r²SCAN run on a-InGaZnO4 obtained at a quenching rate of 3 K ps⁻¹, Ga atom (bonded to 4 O; 3.77 Å from the defect) at an O vacancy (charge 0; the missing O was bonded to 1 In, 1 Ga and 2 Zn; nearest metals In at 1.5 Å, Ga at 1.8 Å, Zn at 2.2 Å, Zn at 2.7 Å and Ga at 3.5 Å) (remark: such values missed their lab check; a learned potential made the glass; includes a lasting rearrangement of the glass) finished: C_Q(⁷¹Ga) = 15.8 MHz, asymmetry η_Q of the quadrupole coupling tensor = 0.16
HSE06 on r²SCAN geometries run on amorphous oxide with a metal composition of In:Ga:Zn = 1:3:6, Ga atom (bonded to 4 O; 3.58 Å from the defect) at interstitial H (charge -1; as H on metal; nearest metals Zn at 1.7 Å, Zn at 1.7 Å, Zn at 2.9 Å, Ga at 3.0 Å and Zn at 3.3 Å) (remark: such values missed their lab check; a learned potential made the glass; usually not the lowest form at this charge; includes a lasting rearrangement of the glass) finished: C_Q(⁷¹Ga) = 22.7 MHz
HSE06 on r²SCAN geometries run on amorphous In-Ga-Zn oxide (In:Ga:Zn = 2:2:1), Ga atom (bonded to 5 O at 1.88 to 2.02 Å), defect-free, quenched sample 7 (remark: such values missed their lab check; a learned potential made the glass) finished: C_Q(⁷¹Ga) = 7.9 MHz
HSE06 on r²SCAN geometries run on a-Ga2O3, Ga atom (bonded to 5 O; 2.81 Å from the defect) at interstitial H (charge -1; as H on metal; nearest metals Ga at 1.6 Å, Ga at 1.9 Å, Ga at 2.8 Å, Ga at 2.9 Å and Ga at 2.9 Å) (remark: such values missed their lab check; a learned potential made the glass; usually not the lowest form at this charge) finished: C_Q(⁷¹Ga) = 12.6 MHz
r²SCAN run on amorphous oxide with a metal composition of In:Ga:Zn = 1:2:1, Ga atom (bonded to 4 O; 2.77 Å from the defect) at interstitial H (charge +1; as a hydroxyl; nearest metals Zn at 2.4 Å, Ga at 2.4 Å, In at 2.4 Å, Ga at 2.8 Å and In at 2.8 Å) (remark: such values missed their lab check; a learned potential made the glass) finished: C_Q(⁷¹Ga) = -11.8 MHz, asymmetry η_Q of the quadrupole coupling tensor = 0.22
LAK on r²SCAN geometries run on amorphous Ga-Zn oxide (Ga:Zn = 5:1), Ga atom (bonded to 4 O; to 5 O without the defect; 3.69 Å from the defect) at an O vacancy holding one H (charge -1; as H on metal; the missing O was bonded to 2 Ga and 2 Zn; nearest metals Ga at 1.4 Å, Ga at 1.7 Å, Ga at 2.1 Å, Ga at 3.0 Å and Ga at 3.6 Å) (remark: such values missed their lab check; a learned potential made the glass; metals trap two of the electrons, and in HSE06 such forms are almost never as stable as charge +1) finished: C_Q(⁷¹Ga) = -18.5 MHz
HSE06 on r²SCAN geometries run on amorphous gallium zinc oxide with an atomic Ga:Zn ratio of 2:1, Ga atom (with a share of the trapped electrons; neighbours O at 1.88, 1.92 and 1.93 Å; nearest metal Zn at 2.35 Å; 3.33 Å from the defect) at interstitial H (charge -1; as a hydroxyl; nearest metals Ga at 2.4 Å, Zn at 2.4 Å, Ga at 2.7 Å, Ga at 2.9 Å and Ga at 2.9 Å) (remark: such values missed their lab check; a learned potential made the glass; metals trap two of the electrons, and in HSE06 such forms are almost never as stable as charge +1; includes a lasting rearrangement of the glass) finished: C_Q(⁷¹Ga) = -29.6 MHz, asymmetry η_Q of the quadrupole coupling tensor = 0.19
LAK on r²SCAN geometries run on amorphous oxide with a metal composition of In:Ga:Zn = 1:3:2, Ga atom (bonded to 5 O at 1.83 to 2.18 Å), defect-free, quenched sample 3 (remark: such values missed their lab check; a learned potential made the glass) finished: C_Q(⁷¹Ga) = 24.6 MHz
LAK on r²SCAN geometries run on amorphous In-Ga oxide (In:Ga = 1:1), Ga atom (bonded to 4 O; 3.97 Å from the defect) at interstitial H (charge +1; as a hydroxyl; nearest metals Ga at 2.3 Å, Ga at 2.3 Å, Ga at 2.5 Å, Ga at 2.9 Å and In at 3.2 Å) (remark: such values missed their lab check; a learned potential made the glass; the sign means little, as η is near 1) finished: C_Q(⁷¹Ga) = 12.0 MHz
r²SCAN with semicore states run on amorphous oxide with a metal composition of In:Ga:Zn = 4:1:1, Ga atom (bonded to 5 O at 1.86 to 2.20 Å), defect-free, quenched sample 1 (remark: such values missed their lab check; a learned potential made the glass) finished: C_Q(⁷¹Ga) = 24.6 MHz
r²SCAN run on amorphous indium gallium oxide with an atomic In:Ga ratio of 3:1, Ga atom (bonded to 5 O; 3.42 Å from the defect) at an O vacancy holding two H (charge 0; as two H on metals; the missing O was bonded to 1 In and 2 Ga; nearest metals Ga at 1.8 Å, In at 2.2 Å, Ga at 2.5 Å, Ga at 2.9 Å and Ga at 3.5 Å) (remark: such values missed their lab check; a learned potential made the glass) finished: C_Q(⁷¹Ga) = -12.2 MHz, asymmetry η_Q of the quadrupole coupling tensor = 0.40
r²SCAN run on amorphous indium gallium oxide with an atomic In:Ga ratio of 1:2, Ga atom (bonded to 5 O; to 6 O without the defect; 3.64 Å from the defect) at an O vacancy holding one H (charge -1; as H on metal; the missing O was bonded to 4 In; nearest metals In at 2.0 Å, In at 2.1 Å, In at 2.2 Å, In at 2.8 Å and Ga at 3.3 Å) (remark: such values missed their lab check; a learned potential made the glass; metals trap two of the electrons, and in HSE06 such forms are almost never as stable as charge +1) finished: C_Q(⁷¹Ga) = -29.6 MHz, asymmetry η_Q of the quadrupole coupling tensor = 0.62